Calculated properties

Sc4SnGeC2 (P-6m2); r2SCAN meta-GGA; CIELAB lightness L*: 79; redness (a*): -2; CIELAB b*: 10; CIELAB chroma C*: 10
MgHf<sub>4</sub>Pd<sub>15</sub> (P4/mmm, tetragonal); r2SCAN meta-GGA; CIELAB lightness L*: 82; redness (a*): -2; CIELAB b*: -3; CIELAB chroma C*: 4
Sc<sub>3</sub>Mg<sub>3</sub>Rh<sub>2</sub> (P-62m, hexagonal); r2SCAN meta-GGA; CIELAB lightness L*: 79; redness (a*): -1; CIELAB b*: 6; CIELAB chroma C*: 6
NaPdH3 (Pm-3m); r2SCAN meta-GGA; CIELAB lightness L*: 87; redness (a*): -6; CIELAB b*: -5; CIELAB chroma C*: 8